First-principles data

| crystal | symmetry | method | remark | result |
|---|---|---|---|---|
| KPbPS4 | Pnma, no. 62 | r²SCAN+rVV10 | - | Pugh's ratio B/G 3.50; longitudinal wave velocity 2.95 km s⁻¹; transverse speed of sound 1.34 km s⁻¹; Debye velocity 1.51 km s⁻¹; TD 153 K; κL,min 0.36 W/(m·K) |
| LaRh2P2 | P4/nmm, no. 129 | DFT (r2SCAN) | - | density of states at the Fermi energy 0.51 per eV per atom |
| La4Pt2Au5 | P2/m, no. 10 | DFT (r2SCAN) | - | ΔEf -0.97 eV/atom |
| Zn2PaPuO8 | Cmmm, no. 65 | DFT (r2SCAN) | - | shortest Pu–O bond length 1.82 Å; shortest Zn–O bond length 1.93 Å; shortest Pa–O bond length 2.04 Å |
| Sc5TiNi6 | Immm | DFT (r2SCAN) | metallic, and in good metals electrons carry most of the heat | Pugh's ratio B/G 2.73; longitudinal wave velocity 5.62 km s⁻¹; transverse speed of sound 2.78 km s⁻¹; Debye velocity 3.13 km s⁻¹; TD 375 K; κL,min 1.0 W/(m·K) |
| V4O5(AsO4)2 | P1, no. 1 | r²SCAN shifted to the HSE06 gap | - | n(589 nm) at 47° from the b axis 2.25; n (λ = 589 nm, E at 35° to c) 2.37; n(589 nm) at 49° from the b axis 2.51 |
| C10H8BrN3O2 | P-1, no. 2 | r²SCAN+rVV10 | - | elastic constant C45 -1.0 GPa; elastic constant C46 -2.0 GPa; elastic constant C56 1.4 GPa |
| GdRhPt | Imma, no. 74 | DFT (r2SCAN) | - | worst-axis ρ0λ 13.3 ×10⁻¹⁶ Ω m²; current spin polarization 4 % |